First-principles data

PBEsol predicts that Ba2TiPbO6 (Fm-3m) has a shear modulus (VRH average) of 86.37 GPa, an isotropic Young's modulus in the Voigt–Reuss–Hill (VRH) scheme of 216.7 GPa, an elastic stiffness constant C<sub>11</sub> of 265.6 GPa, an elastic stiffness constant C<sub>12</sub> of 87.56 GPa and an elastic stiffness constant C<sub>44</sub> of 84.64 GPa.
PET-OMat-S (machine-learned potential) predicts that niobium iron antimonide (F-43m) has a shear modulus (VRH average) of 88.31 GPa, an isotropic Young's modulus in the Voigt–Reuss–Hill (VRH) scheme of 220.2 GPa, an elastic stiffness constant C<sub>11</sub> of 310.1 GPa, an elastic stiffness constant C<sub>12</sub> of 62.06 GPa, an elastic stiffness constant C<sub>44</sub> of 70.17 GPa and a Poisson's ratio (Hill) of 0.246.
MACE-MPA-0 (machine-learned potential) predicts that SrPbNb<sub>2</sub>O<sub>6</sub> (P4/mmm) has a shear modulus (VRH average) of 57.11 GPa, an isotropic Young's modulus in the Voigt–Reuss–Hill (VRH) scheme of 154.3 GPa, an elastic stiffness constant C<sub>11</sub> of 306.1 GPa, an elastic stiffness constant C<sub>12</sub> of 108.9 GPa, an elastic stiffness constant C<sub>13</sub> of 110.4 GPa and an elastic stiffness constant C<sub>33</sub> of 280.5 GPa.
revPBE gives B3 magnesium sulphide a shear modulus (VRH average) of 20.07 GPa, an isotropic Young's modulus in the Voigt–Reuss–Hill (VRH) scheme of 53.38 GPa, an elastic stiffness constant C<sub>11</sub> of 67.19 GPa, an elastic stiffness constant C<sub>12</sub> of 44.93 GPa and an elastic stiffness constant C<sub>44</sub> of 29.76 GPa.
PET-OMAD-S (machine-learned potential) predicts that NaLiAsPN<sub>4</sub> (I-4) has a shear modulus (VRH average) of 62.35 GPa, an isotropic Young's modulus in the Voigt–Reuss–Hill (VRH) scheme of 156.9 GPa, an elastic stiffness constant C<sub>11</sub> of 226.9 GPa, an elastic stiffness constant C<sub>12</sub> of 35.35 GPa, an elastic stiffness constant C<sub>13</sub> of 86.49 GPa and an elastic stiffness constant C<sub>33</sub> of 121.1 GPa.
PBEsol predicts that In<sub>2</sub>AlN<sub>3</sub> (Immm) has a shear modulus (VRH average) of 119.2 GPa, an isotropic Young's modulus in the Voigt–Reuss–Hill (VRH) scheme of 298.0 GPa, a Poisson's ratio (Hill) of 0.250, a v<sub>L</sub> (polycrystal) of 6.972 km/s and a polycrystalline shear wave velocity of 4.026 km/s.
PET-MAD-S 1.6 (machine-learned potential) gives Ga<sub>2</sub>AlP<sub>3</sub> (I-4m2) a shear modulus (VRH average) of 48.41 GPa, an isotropic Young's modulus in the Voigt–Reuss–Hill (VRH) scheme of 120.5 GPa, an elastic stiffness constant C<sub>11</sub> of 152.3 GPa, an elastic stiffness constant C<sub>12</sub> of 26.27 GPa, an elastic stiffness constant C<sub>13</sub> of 57.32 GPa and an elastic stiffness constant C<sub>33</sub> of 122.8 GPa.
PET-OMat-S (machine-learned potential) predicts that Y<sub>3</sub>Sc<sub>3</sub>InN<sub>7</sub> (R3m) has a shear modulus (VRH average) of 110.1 GPa, an isotropic Young's modulus in the Voigt–Reuss–Hill (VRH) scheme of 270.8 GPa, an elastic stiffness constant C<sub>11</sub> of 328.7 GPa, an elastic stiffness constant C<sub>12</sub> of 93.61 GPa, an elastic stiffness constant C<sub>13</sub> of 80.34 GPa and an elastic stiffness constant C<sub>33</sub> of 334.7 GPa.
MACE-MPA-0 (machine-learned potential) gives Mg2LaNbO6 (C2/m) a shear modulus (VRH average) of 41.35 GPa, an isotropic Young's modulus in the Voigt–Reuss–Hill (VRH) scheme of 111.2 GPa, a Poisson's ratio (Hill) of 0.344, a v<sub>L</sub> (polycrystal) of 6.222 km/s, a polycrystalline shear wave velocity of 3.032 km/s and a Debye temperature from elastic constants of 421.8 K.
PET-OMat-S (machine-learned potential) gives FeCo<sub>2</sub>NiB<sub>4</sub> (Amm2) a shear modulus (VRH average) of 135.8 GPa, an isotropic Young's modulus in the Voigt–Reuss–Hill (VRH) scheme of 350.6 GPa, a Poisson's ratio (Hill) of 0.291, a v<sub>L</sub> (polycrystal) of 7.957 km/s, a polycrystalline shear wave velocity of 4.321 km/s and a Debye temperature from elastic constants of 721.7 K.
PET-OMAD-S (machine-learned potential) gives Ge<sub>3</sub>C (P3m1) a shear modulus (VRH average) of 26.71 GPa, an isotropic Young's modulus in the Voigt–Reuss–Hill (VRH) scheme of 73.31 GPa, an elastic stiffness constant C<sub>11</sub> of 144.5 GPa, an elastic stiffness constant C<sub>12</sub> of 49.75 GPa, an elastic stiffness constant C<sub>13</sub> of 74.10 GPa and an elastic stiffness constant C<sub>33</sub> of 194.1 GPa.
PET-OMat-S (machine-learned potential) predicts that NaAgCl<sub>2</sub> (P-3m1) has a shear modulus (VRH average) of 9.44 GPa, an isotropic Young's modulus in the Voigt–Reuss–Hill (VRH) scheme of 25.72 GPa, a Γ-point frequency of the computational cell's topmost phonon branch of 228.8 cm^-1 and a ΔE vs. P3m1 order of -2.301 meV per atom.